Simulation summary

Compound & Space group & Method & Remark & net magnetization [Bohr magnetons per atom] \\
\hline
Li5Ni2CrO4F4 & C2/m & r²SCAN+U & - & 0.00 \\
LiNiSb & P63/mmc, No. 194 & DFT-r2SCAN & - & 0.00 \\
Ba2PdH6 & C2/m & r²SCAN+rVV10 & - & 0.00 \\
CsRbSe & P4/nmm & DFT-PBEsol & - & 0.00 \\
Mg4BeSi10O25 & Ccc2, No. 37 & DFT-r2SCAN & - & 0.00 \\
Dy2Sc2S5 & C2/m, No. 12 & DFT-r2SCAN & 4f moments left out & 0.00 \\
K2H & P-3m1, No. 164 & r²SCAN+rVV10 & - & 0.00 \\
TiNbRu2 & Fm-3m, No. 225 & DFT-r2SCAN & - & 0.00 \\
AgPF6 & R-3, No. 148 & r²SCAN+rVV10 & - & 0.00 \\
NaLiCrO4 & Cmcm, No. 63 & DFT-r2SCAN & - & 0.00 \\
CsInCl2F2 & P4/mmm, No. 123 & DFT-r2SCAN & - & 0.00 \\
Lu2CI2 & P-3m1, No. 164 & r²SCAN+D4 & - & 0.00 \\
Tm4RhHg3 & P4/mmm & DFT-PBEsol & 4f moments left out & 0.00 \\
BaOsN2 & P4/mmm, No. 123 & DFT-r2SCAN & - & 0.00 \\
RbNbO2Cl2 & Amm2, No. 38 & DFT-r2SCAN & - & 0.00 \\
Rb3GaTe3 & P63/m, No. 176 & DFT-r2SCAN & - & 0.00 \\
cubic double perovskite Pb2MgWO6 & - & DFT-r2SCAN & - & 0.00 \\
CsLiS & P4/nmm & DFT-r2SCAN & - & 0.00 \\
K2PdH4 & I4/mmm & r²SCAN+rVV10 & - & 0.00 \\
Sr3TlAs3 & Cm & DFT-r2SCAN & - & 0.00 \\
Zr2InC MAX phase & - & r²SCAN+rVV10 & - & 0.00 \\
Th2CO & R-3m, No. 166 & DFT-r2SCAN & - & 0.00 \\
SnCl3 & C2, No. 5 & r²SCAN+rVV10 & - & 0.00 \\
HgCdAsBr & Pmma, No. 51 & r²SCAN+rVV10 & - & 0.00 \\